Simulation summary

compound & system & functional & remark & result \\
\hline
bare a-InGaZnO$_{4}$ & C atom (bonded to 3 H and C; 0.5 Å above the adsorbate-free surface's top heavy atom; one of 3 alike) of intact adsorbed Si(OEt)4, adsorbate coverage of 0.86 per nm² & r2SCAN ΔSCF on r2SCAN+rVV10 geometries & its lab check passed, but had no case like this; one small patch, and a learned potential made the glass; at best metastable, as a reacted form is lower & C 1s XPS binding energy referred to the vacuum level of the surface before adsorption and calibrated to a single measured peak 290.20 eV \\
Ru(0001), with a quarter layer of O in hcp hollows (2×2) & C atom (in C2H6Al; bonded to 3 H and Al, and to Ru of the surface) of reacted AlMe3 (split into C2H6Al (on O and Ru) and CH3 (on Ru)), coverage 0.99 per nm² & r2SCAN ΔSCF on r2SCAN+rVV10 geometries & its lab check passed, but had no case like this; other products may be lower & C 1s core-level binding energy relative to E$_{F}$ (calibrated against one experimental peak) 283.33 eV \\
α-cristobalite SiO2(101) with 4.9 single silanols per nm² & C atom (in C7H10HfN; bonded to 2 H, N and Hf) of the adsorbed product of the step O-Hf(C5H5)(NMe2)2* → O-Hf(C5H5)(NMeCH2)* + HNMe2 (earlier: HfCp(NMe2)3 binds at O-H and loses NMe2 as HNMe2), coverage 0.61 per nm² & HSE06 ΔSCF on r2SCAN+rVV10 geometries & its lab check passed, but had no case like this; the product may have lower forms & C 1s XPS binding energy referred to the vacuum level of the surface before adsorption and calibrated to a single measured peak 288.83 eV \\
bare a-Al$_{2}$O$_{3}$ & C atom (in C2H6Al; bonded to 3 H and Al) of reacted AlMe2Cl (split into C2H6Al (on Al and O) and Cl (on Al)), adsorbate coverage of 0.90 per nm² & PBEsol ΔSCF on r2SCAN+rVV10 geometries & its lab check passed, but had no case like this; one small patch, and a learned potential made the glass; other products may be lower & C 1s XPS binding energy referred to the vacuum level of the surface before adsorption and calibrated to a single measured peak 289.65 eV \\